| Formula | Space group | Case | Functional | Remark | Result |
|---|---|---|---|---|---|
| (111)-oriented polar orthorhombic Hf₀.₅Zr₀.₅O₂ (space group Pca2_1) between short-circuited (0001)-oriented ruthenium electrodes | - | 6 cation planes thick, ordered alloy, at +2% biaxial strain, hcp Ru strained to fit the film, abrupt single-domain model, polarization counted from cubic fluorite, at the interface that the polarization points toward | r2SCAN+rVV10 | not checked against measurements | areal density of contacts from the film's Hf to the electrode's Ru 12.7 per nm²; shortest length of contacts from the film's Hf to the electrode's Ru 3.00 Å; mean length of contacts from the film's Hf to the electrode's Ru 3.29 Å |
| a-In–Ga–Zn–O with cation ratio In:Ga:Zn = 10:1:1 | - | O atom (bonded to 3 In; 3.20 Å from the defect) at an O vacancy (charge +2; the missing O was bonded to 2 In and 1 Zn; nearest metals In at 2.1 Å, Zn at 2.2 Å, In at 2.6 Å, In at 3.3 Å and In at 3.4 Å) | LAK on r2SCAN geometries | such values missed their lab check; a learned potential made the glass | quadrupole coupling C_Q of ¹⁷O 4.71 MHz |
| clean GaAs(001)(2×4)-β2 | - | reaction GaCH3(g) → GaCH3* (adsorption of a growth species), 2.55 nm² surface cell | r2SCAN+rVV10 | not checked against measurements; includes a rearrangement of the surface | adsorption energy (negative if bound) -2.76 eV |
| B4 Zn₀.₆₇Mg₀.₃₃O with 2.08 uncompensated O vacancies per 100 O sites | - | zero stress, one Zn₃₂Mg₁₆O₄₇ special quasirandom structure (SQS) | DFT (LDA) | not checked against measurements | static permittivity perpendicular to c (at fixed strain) 7.88; static permittivity along c (at fixed strain) 8.75 |
| silanol-terminated SiO₂ (α-cristobalite, (101) face) with 4.9 single ≡Si–OH sites per nm² | - | C atom (in C7H9Ru; bonded to H, 2 C and Ru; one of 4 alike) of the adsorbed product of the step O-H* + Ru(EtCp)(dmpd) → O-Ru(EtCp)* + Hdmpd (dmpd = 2,4-dimethylpentadienyl), surface concentration Γ = 0.61 nm⁻² | PBEsol ΔSCF on r2SCAN+rVV10 geometries | not checked against measurements; the product may have lower forms | core-level C 1s binding-energy shift (relative to C bonded to H, 2 C and Ru in gaseous Ru(EtCp)(dmpd), 1.42, 1.43 and 2.20 Å from its heavy neighbours) 0.48 eV |
| NH adsorbed on Ir(211) precovered with 9.1 NH per nm² | - | 1.09 nm² cell | optB88-vdW//rev-vdW-DF2 | the same calculation in rev-vdW-DF2 missed its lab check on clean surfaces | formation energy (against NH3(g) and H2(g)) 0.79 eV; change in adsorption energy from the clean surface (positive if weaker) 1.21 eV |
| β-RuP₄ | - | - | RPBE//rev-vdW-DF2 | not checked against measurements | harmonic free energy of formation at 200 °C (from solid Ru and black phosphorus) -0.426 eV/atom; harmonic free energy of formation at 300 °C (from solid Ru and black phosphorus) -0.420 eV/atom; harmonic free energy of formation at 400 °C (from solid Ru and black phosphorus) -0.414 eV/atom |
| the reaction cyclo[CH(SiH2)CHCHCHCH]* → (Cp)* + SiH2* on Si-terminated C54-TiSi2(111) | - | - | rev-vdW-DF2 | - | Si-C distance in the transition state (breaking bond) 2.12 Å; magnitude of the transition state's imaginary frequency (rigid slab) 61 cm-1; net Bader charge on the adsorbate in the transition state -0.35 e; zero-point correction to the forward barrier -0.04 eV |
| amorphous In-Ga mixed oxide with a molar In-to-Ga ratio of 3:1 | - | O atom (bonded to 3 In and 1 Ga; to 2 In and 1 Ga without the defect; 2.71 Å from the defect) at interstitial H (charge -1; as H on metal; nearest metals Ga at 1.5 Å, In at 2.3 Å, In at 2.5 Å, In at 3.3 Å and Ga at 3.4 Å) | DFT-r2SCAN | not checked against measurements; a learned potential made the glass; usually not the lowest form at this charge; includes a lasting rearrangement of the glass; without the cell's charged background, about 0.2 eV higher per unit of positive charge; with the core hole its sign may differ | initial-state O 1s binding-energy shift (relative to its element's mean in the defect-free film) -0.56 eV; initial-state O 1s binding-energy shift (relative to the same atom without the defect) 0.44 eV |
| bixbyite In₂O₃ | Ia3̄ | oxygen interstitial complexed with a zirconium dopant on an indium site, charge state +1, C1 symmetry | RPBE at r2SCAN's lattice | - | bond length O-O (at the defect) 1.484 Å |
| the second transition state in the aqueous cleavage of the Ge-F bond of [GeF4-F]⁻ by OH⁻ | - | 3 further explicit waters, etchant at 1 mol/L, associative path; at this point: Ge-F breaks | B3LYP-D4/C-PCM | continuum solvation is poor at so high a charge | Ge-F distance (bond to the leaving group) 2.882 Å; magnitude of the imaginary frequency 95 cm-1 |
| hydroxylated monoclinic ZrO2(-111), with 4.5 bridging OH per nm² | - | surface Zr atom (bonded to 6 O, and to N of the adsorbate; 1.5 Å below the adsorbate-free surface's top heavy atom; one of 2 alike) beside the adsorbed product of the step O-Zr(NMe2)3* + O3 → O-Zr(NMe2)2(NMeCH2-OOOH)* (earlier: Zr(NMe2)4 binds at O-H and loses NMe2 as HNMe2), coverage 0.75 per nm² | HSE06 ΔSCF on r2SCAN+rVV10 geometries | its lab check passed, but had no case like this; the product may have lower forms; less sure for a transition metal in a compound | core-level Zr 3d5/2 binding-energy shift (relative to the substrate's own line) -0.04 eV |
| gold cluster (n = 6) on a bare alpha-phase Al₂O₃(0001) substrate | - | most stable cluster geometry obtained, surface reaction not included | r2SCAN+rVV10 | this method missed its lab check; the flat form isn't level | binding energy per atom against isolated adatoms (positive if bound) 1.54 eV; energy to detach one atom as an isolated adatom 2.62 eV; energy per atom relative to the bulk metal 1.06 eV; binding energy per atom against free atoms (positive if bound) 2.76 eV; energy to split into adsorbed clusters of 4 and 2 atoms 1.81 eV; energy to split into adsorbed clusters of 3 and 3 atoms 2.41 eV |
| Mo | Im3̄m | constant hydrostatic P = −2 GPa, tension ∥ [100], other σij relaxed, σ and ε referenced to the state under P alone | DFT-r2SCAN | - | lowest phonon frequency (over a small supercell's wavevectors without the translations, negative if imaginary, at 12.5% tensile strain) 1.10 THz |
| Si-doped t-HfO₂ (P42/nmc, 3.12% Si on cation sites) | - | zero stress, one Hf₃₁SiO₆₄ special quasirandom structure (SQS) | DFT-r2SCAN | the same calculation in r2SCAN+rVV10 missed its lab check; the tetragonal cell is distorted, and is tetragonal only on average; the cell is held, and may deform if free; functionals disagree widely | mean static permittivity (at fixed strain) 24.8; lowest principal static permittivity (at fixed strain) 16.2; middle principal static permittivity (at fixed strain) 29.0; highest principal static permittivity (at fixed strain) 29.2 |
| substitutional W at the Ru site of the Σ5 (310)[001] symmetric tilt grain boundary in CsCl-type RuAl | - | one impurity atom per 0.84 nm² | DFT-PBEsol | not checked against measurements | Rice-Wang change in the work of separation per solute atom (negative if embrittling) (solute at its most stable site on either fracture surface) -0.15 eV |